| crystal | space group | case | method | result |
|---|---|---|---|---|
| Cl3I3PbTi | - | 2D slab | PBEsol | unit-cell parameter a 7.259 Å; mean nearest-neighbour distance 2.575 Å; geometric thickness (center to center of the outermost atoms) 2.988 Å; minimum distance from Cl to its nearest neighbors 2.271 Å; distance from Cl to its farthest first-shell neighbor 2.271 Å |
| trigonal N2SrZn2 | P-3m1, trigonal | - | r2SCAN | harmonic average of the effective mass of holes over crystal directions 0.282 m₀ |
| rhombohedral SSeSn2 | R-3m, rhombohedral | 12% unlike-species pairs, R-3m ordering | LAK | computed energy gap 0.00 eV |
| BaTiO3 | Amm2 | +1% biaxial strain in the (001) plane | MACE-MPA-0 (machine-learned potential) | strain energy per atom 2.468 meV atom⁻¹; mean in-plane normal stress in the tension-positive convention 2.867 GPa |